Simulation summary

## tetragonal magnesium difluoride, Fe_i, μ_i = μ_i(pure element) for every species
rev-vdW-DF2 with HSE06 band edges results
remark: a lower state may be missing; an unsure finite-size correction; not checked against measurements
formation energy for E_F in the middle of the band gap: 3.91 eV
lowest-formation-energy charge state at midgap: 2 e

## 3R-moly disulfide, Be_Mo, μ_i = μ_i(pure element) for every species
DFT-HSE06 results
remark: a lower state may be missing; a hybrid suits this metal reservoir poorly; not checked against measurements
formation energy for E_F in the middle of the band gap: 4.74 eV
lowest-formation-energy charge state at midgap: -1 e
formation energy at the VBM for charge state -1: 5.39 eV
formation energy at the VBM for charge state -2: 6.13 eV

## cubic ordered ZnSe0.25S0.75 (space group P-43m), Na_i, ordered alloy, chemical potentials referenced to the elemental phases
rev-vdW-DF2 with HSE06 band edges results
remark: a lower state may be missing; not checked against measurements
formation energy for E_F in the middle of the band gap: 0.23 eV
lowest-formation-energy charge state at midgap: 1 e

## In4AsP3 (space group P-43m), Te on P's site, an ordered alloy, with the pure elements as reservoirs
r2SCAN+rVV10 with HSE06 band edges results
remark: not checked against measurements
formation energy for E_F in the middle of the band gap: -0.18 eV
lowest-formation-energy charge state at midgap: 1 e

## rhombohedral BaTiO3 (space group R3m), Ta on Ti's site, with the pure elements as reservoirs
rev-vdW-DF2 with HSE06 band edges results
remark: not checked against measurements
formation energy for E_F in the middle of the band gap: -0.63 eV
lowest-formation-energy charge state at midgap: 1 e

## cubic ordered Mg0.125Zn0.875Se (space group F-43m), Cl_Se, ordered alloy, 16e, first shell of 3 Zn and 1 Mg at 2.47 Å on average, atoms exchanged with elemental reservoirs
DFT-HSE06 results
remark: not checked against measurements
formation energy for E_F in the middle of the band gap: -0.27 eV
lowest-formation-energy charge state at midgap: 1 e
formation energy at the VBM for charge state +1: -1.52 eV

## cubic ordered Mg0.75Cd0.25Te (space group P-43m), Ir_Mg, ordered alloy, chemical potentials referenced to the elemental phases
r2SCAN+rVV10 with HSE06 band edges results
remark: not checked against measurements
formation energy for E_F in the middle of the band gap: 4.36 eV
lowest-formation-energy charge state at midgap: 0.00 e

## cubic ordered Ga0.75Al0.25P (space group P-43m), Pb_Al, ordered alloy, chemical potentials referenced to the elemental phases
DFT-HSE06 results
remark: not checked against measurements
formation energy for E_F in the middle of the band gap: 2.63 eV
lowest-formation-energy charge state at midgap: 1 e
formation energy at the VBM for charge state +1: 1.49 eV
formation energy at the VBM for charge state 0: 3.28 eV
formation energy at the VBM for charge state -1: 5.49 eV

## macedonite (lead(II) titanate), Li_Ti, μ_i = μ_i(pure element) for every species
r2SCAN with HSE06 band edges results
remark: not checked against measurements
formation energy for E_F in the middle of the band gap: 5.00 eV
lowest-formation-energy charge state at midgap: -3 e

## ordered Hf0.5Zr0.5O2 (space group P-1), Pt_i, ordered alloy, chemical potentials referenced to the elemental phases
rev-vdW-DF2 with HSE06 band edges results
remark: a lower state may be missing; not checked against measurements
formation energy for E_F in the middle of the band gap: 4.04 eV
lowest-formation-energy charge state at midgap: 2 e

## triclinic ordered GeSe0.75S0.25 (space group P-1), Cr_Ge, ordered alloy, Wyckoff site 2i with 1 S and 2 Se neighbors at an average distance of 2.53 Å, chemical potentials of the pure elements
rev-vdW-DF2 with HSE06 band edges results
remark: not checked against measurements
formation energy for E_F in the middle of the band gap: 0.56 eV
lowest-formation-energy charge state at midgap: 0.00 e

## tetragonal HfSiO4 (hafnium(IV) silicate) (space group I41/amd), Be_Hf, μ_i = μ_i(pure element) for every species
DFT-HSE06 results
remark: a hybrid suits this metal reservoir poorly; not checked against measurements
formation energy for E_F in the middle of the band gap: 6.67 eV
lowest-formation-energy charge state at midgap: -2 e
formation energy at the VBM for charge state +3: 8.34 eV
formation energy at the VBM for charge state +2: 8.56 eV
formation energy at the VBM for charge state 0: 10.79 eV
formation energy at the VBM for charge state -2: 13.92 eV

## Si2CN4 (space group Aea2), Sc on Si's site, with the pure elements as reservoirs
DFT-HSE06 results
remark: a hybrid suits this metal reservoir poorly; not checked against measurements
formation energy for E_F in the middle of the band gap: -0.43 eV
lowest-formation-energy charge state at midgap: -1 e
formation energy at the VBM for charge state +1: 1.73 eV
formation energy at the VBM for charge state 0: 1.82 eV
formation energy at the VBM for charge state -1: 2.46 eV

## tetragonal ordered Mg0.5Zn0.5Se (space group P-4m2), O_Se, ordered alloy, chemical potentials referenced to the elemental phases
rev-vdW-DF2 with HSE06 band edges results
remark: not checked against measurements
formation energy for E_F in the middle of the band gap: -1.67 eV
lowest-formation-energy charge state at midgap: 0.00 e

## rhombohedral perovskite lanthanum aluminium oxide, Br_O, μ_i = μ_i(pure element) for every species
r2SCAN with HSE06 band edges results
remark: not converged with the cell's size; not checked against measurements
formation energy for E_F in the middle of the band gap: 6.85 eV
lowest-formation-energy charge state at midgap: 1 e

## tetragonal ordered AlSb0.5As0.5 (space group P-4m2), Ir_Al, ordered alloy, chemical potentials referenced to the elemental phases
r2SCAN+rVV10 with HSE06 band edges results
remark: not checked against measurements
formation energy for E_F in the middle of the band gap: 2.35 eV
lowest-formation-energy charge state at midgap: 0.00 e

## monoclinic BiSbTe3 (space group P2/m), Se_Te, ordered alloy, 1e, first shell of 2 Sb and 4 Bi at 3.23 Å on average, atoms exchanged with elemental reservoirs
r2SCAN+rVV10 with HSE06 band edges results
remark: an unsure finite-size correction; not checked against measurements
formation energy for E_F in the middle of the band gap: -0.25 eV
lowest-formation-energy charge state at midgap: 0.00 e

## cubic ordered In0.25Al0.75As (space group P-43m), Pt_Al, ordered alloy, chemical potentials referenced to the elemental phases
DFT-HSE06 results
remark: a hybrid suits this metal reservoir poorly; not checked against measurements
formation energy for E_F in the middle of the band gap: 2.18 eV
lowest-formation-energy charge state at midgap: -1 e
formation energy at the VBM for charge state +1: 1.82 eV
formation energy at the VBM for charge state 0: 2.29 eV
formation energy at the VBM for charge state -1: 3.25 eV
formation energy at the VBM for charge state -2: 4.98 eV

## stibnite diantimony trisulfide, Sr_Sb, Wyckoff position 4c, 6-fold coordinated by S, mean distance 2.84 Å, elemental reservoirs
rev-vdW-DF2 with HSE06 band edges results
remark: not checked against measurements
formation energy for E_F in the middle of the band gap: -3.81 eV
lowest-formation-energy charge state at midgap: -1 e

## tetragonal ordered In0.5Al0.5P (space group P-4m2), substitutional vanadium on the aluminum site, μ_i = μ_i(pure element) for every species
rev-vdW-DF2 with HSE06 band edges results
remark: not checked against measurements
formation energy for E_F in the middle of the band gap: 1.55 eV
lowest-formation-energy charge state at midgap: 0.00 e

## Ga7AlAs8 (space group F-43m), Nb on Al's site, an ordered alloy, with the pure elements as reservoirs
rev-vdW-DF2 with HSE06 band edges results
remark: not checked against measurements
formation energy for E_F in the middle of the band gap: 2.47 eV
lowest-formation-energy charge state at midgap: 0.00 e

## cubic ordered Ga0.25Al0.75P (space group P-43m), Er_Ga, ordered alloy, chemical potentials referenced to the elemental phases
DFT-HSE06 results
remark: the guest's 4f shell is frozen; not checked against measurements
formation energy for E_F in the middle of the band gap: -0.44 eV
lowest-formation-energy charge state at midgap: 0.00 e
formation energy at the VBM for charge state 0: -0.44 eV

## luzonite Ga3AlAs4 (space group P-43m), Cr on Al's site, an ordered alloy, with the pure elements as reservoirs
rev-vdW-DF2 with HSE06 band edges results
remark: not checked against measurements
formation energy for E_F in the middle of the band gap: 2.18 eV
lowest-formation-energy charge state at midgap: 0.00 e

## rhombohedral dibismuth tritelluride (space group R-3m), Mn_Bi, μ_i = μ_i(pure element) for every species
r2SCAN+rVV10 with HSE06 band edges results
remark: not checked against measurements
formation energy for E_F in the middle of the band gap: -0.32 eV
lowest-formation-energy charge state at midgap: -1 e

## tungstenite (tungsten(IV) sulfide) (space group P63/mmc), K_W, μ_i = μ_i(pure element) for every species
DFT-HSE06 results
remark: not converged with the cell's size; a lower state may be missing; a hybrid suits this metal reservoir poorly; not checked against measurements
formation energy for E_F in the middle of the band gap: 7.30 eV
lowest-formation-energy charge state at midgap: -2 e

## cubic ordered In0.25Al0.75P (space group P-43m), Be_In, ordered alloy, chemical potentials referenced to the elemental phases
DFT-HSE06 results
remark: not checked against measurements
formation energy for E_F in the middle of the band gap: 0.27 eV
lowest-formation-energy charge state at midgap: -1 e
formation energy at the VBM for charge state -1: 1.47 eV

## cubic La2O3 (space group Ia-3), Mg on La's site, on the 8a site with 6 O neighbours at a mean 2.45 Å, with the pure elements as reservoirs
rev-vdW-DF2 with HSE06 band edges results
remark: not checked against measurements
formation energy for E_F in the middle of the band gap: 3.98 eV
lowest-formation-energy charge state at midgap: -1 e

## tetragonal ordered Ga0.5Al0.5Sb (space group P-4m2), O_i, ordered alloy, chemical potentials referenced to the elemental phases
r2SCAN+rVV10 with HSE06 band edges results
remark: a lower state may be missing; not checked against measurements
formation energy for E_F in the middle of the band gap: -2.06 eV
lowest-formation-energy charge state at midgap: 0.00 e

## cubic ordered In0.75Al0.25As (space group P-43m), Se_As, ordered alloy, chemical potentials referenced to the elemental phases
DFT-HSE06 results
remark: not checked against measurements
formation energy for E_F in the middle of the band gap: -0.72 eV
lowest-formation-energy charge state at midgap: 1 e
formation energy at the VBM for charge state +1: -1.24 eV

## cubic perovskite strontium titanium trioxide, Ce_Sr, μ_i = μ_i(pure element) for every species
rev-vdW-DF2 with HSE06 band edges results
remark: not checked against measurements
formation energy for E_F in the middle of the band gap: -2.37 eV
lowest-formation-energy charge state at midgap: 2 e

## tetragonal hafnium(IV) oxide, Li_Hf, μ_i = μ_i(pure element) for every species
rev-vdW-DF2 with HSE06 band edges results
remark: not converged with the cell's size; not checked against measurements
formation energy for E_F in the middle of the band gap: 4.95 eV
lowest-formation-energy charge state at midgap: -3 e

## rhombohedral dibismuth triselenide (space group R-3m), O_i, μ_i = μ_i(pure element) for every species
rev-vdW-DF2 with HSE06 band edges results
remark: a lower state may be missing; not checked against measurements
formation energy for E_F in the middle of the band gap: -0.38 eV
lowest-formation-energy charge state at midgap: 0.00 e